First-principles data

PBEsol+SOC gives U3Si (space group I4/mcm) (remark: doubtful: it includes the strain energy of another functional's geometry) an energy relative to the Fmmm phase of 0.820 meV/atom.

MACE-MPA-0 (machine-learned potential) gives TaYN2O (space group P3221) an energy relative to the Fmmm phase of -8.21 meV/atom.